Q: What does r2SCAN give for InMn5 (space group Cmmm, no. 65) (+1% axial strain in the [010] direction) (remark: doubtful: it relaxed to a cell whose proportions differ from the given one's by over 8%)?
A: The magnetization M is 3.10 μB/atom.

Task: estimate the GW (G0W0 from PBE) result for antimony (Sb) (space group Im-3m, no. 229) (under 4 GPa).
Answer: calculated bandgap 0.00 eV
Measurements on Sb (amorphous) at ambient pressure find a band gap of 0.1 eV.

Q: What does vdW-DF2 give for BaLaFeSnO6 (space group Pc) (spins ferromagnetic)?
A: The calculated bandgap is 0.58 eV.

Task: estimate the SOGGA11 result for Ta4Mo3 (space group C2/m) (-0.5% biaxial strain in the (001) plane).
Answer: atomic volume 17.0 Å3/atom